Simulation summary

According to r2SCAN, TiNbVW [No. 216] (at 6 GPa) has a lowest optical phonon frequency at Γ (imaginary shown as negative) of 173.6 cm^-1.
At the Stillinger-Weber (force field) level, CdHgZn2S4 [R3m] (-3% uniaxial strain along [11-20]) shows a lowest optical phonon frequency at Γ (imaginary shown as negative) of 46.67 cm^-1.
At the PBEsol level, Ga₂Sc₃N₅ [No. 12] shows a lowest optical phonon frequency at Γ (imaginary shown as negative) of 91.36 cm^-1, an average high-frequency dielectric constant of 9.783 and a long-wavelength refractive index n_∞ averaged over polarisation directions of 3.128.
According to PET-OMAD-S (machine-learned potential), Zn8SeTe7 [P3m1] (-1% biaxial strain in the (10-10) plane) has a lowest optical phonon frequency at Γ (imaginary shown as negative) of 20.27 cm^-1.